Crystal  System  Method  Remark  Result
gas-phase proton-transfer reaction Ta(OH)3I2 + H2O → Ta(OH)4I + HI  -  ωB97M-V//ωB97X-D3(BJ)  this method missed its lab check on activation energies  transition-state enthalpy at 298 K (relative to the separated reactants, singlet path, step 1 of 2) -25.1 kJ/mol
the gas-phase oxidative addition RuCl2(CO)2 + CH4 → RuH(CH3)Cl2(CO)2  -  PBE0-D3(BJ)//ωB97X-D3(BJ)  the same calculation in ωB97M-V missed its lab check on activation energies; a lower saddle may exist  transition-state enthalpy at 298 K (relative to the separated reactants, singlet path, step 1 of 2) 16.8 kJ/mol
the gas-phase oxidative addition CuCp + SiH4 → CuH(SiH3)Cp  -  r2SCAN-D4//ωB97X-D3(BJ)  the same calculation in ωB97M-V missed its lab check on activation energies; part of the path wasn't followed, so the barrier may be higher  transition-state enthalpy at 298 K (relative to the separated reactants, triplet path) 112.5 kJ/mol
the gas-phase ligand exchange Ru(acac)2(CO)2 + AlH3 → RuH(acac)(CO)2 + AlH2(acac)  acac: acetylacetonate  r2SCAN-D4//ωB97X-D3(BJ) (ωB97X-V for some structures)  not checked against measurements; one step's saddle wasn't found in DFT  transition-state enthalpy at 298 K (relative to the separated reactants, singlet path, step 1 of 2) -45.3 kJ/mol